Q: What does DFT-r2SCAN give for Ca2 O1 Se1 (space group Pmmn, No. 59)?
A: The calculated density is 3.55 g/cm³, the energy above the lowest-energy combination of other phases is 53 meV atom⁻¹ and the E_coh per atom is 5.10 eV per atom.

Task: estimate the r2SCAN+U result for O16 V10 Zr1 (space group C222, No. 21).
Answer: calculated density 4.61 g/cm³ and energy above the lowest-energy combination of other phases 98 meV atom⁻¹